Computed values

Formula, Space group, Theory, Formation energy [eV/atom], lab value
CsSrPS₄, "Pnma, No. 62", r2SCAN+rVV10, -1.41, -
SrPd₂Sb₂, "P4/nmm, No. 129", r2SCAN meta-GGA, -0.83, -
KBa4Nb3S12, P1, r2SCAN meta-GGA, -1.73, -
ThSbTe₂, "Cmcm, No. 63", GGA-PBEsol, -0.85, -
Sc₄O₄(OH)₃F, "Cm, No. 8", r2SCAN meta-GGA, -3.04, -
KPtScTe₄, "P3m1, No. 156", rev-vdW-DF2, -0.82, -
Sr₂GaSi₃, "P3m1, No. 156", r2SCAN meta-GGA, -0.47, -
Cd₃Sb₂S₄Br₄, "C2/m, No. 12", r2SCAN+D4, -0.72, -
RbPbIBr2, P4/mbm, r2SCAN+rVV10, -1.31, -
Li₈MgNp₂O₁₂, "P-1, No. 2", r2SCAN meta-GGA, -2.50, -
chalcopyrite CdSiAs2, I-42d, r2SCAN+rVV10, -0.19, "formation enthalpy -74.5 kJ/mol, or -0.193 eV/atom"
FeOCl-type ZrNI, -, r2SCAN+D4, -1.68, -
In₂AsP₃O₁₂, "P6₃, No. 173", r2SCAN meta-GGA, -2.15, -
Tc₂O₇, "Pbca, No. 61", r2SCAN+rVV10, -1.39, "formation enthalpy -1115.4 kJ/mol, or -1.2844 eV/atom (298 K)"
Ba2ScPaO6, R-3, r2SCAN+rVV10, -3.71, -
CoPS4, C2/m, r2SCAN+rVV10, -0.37, -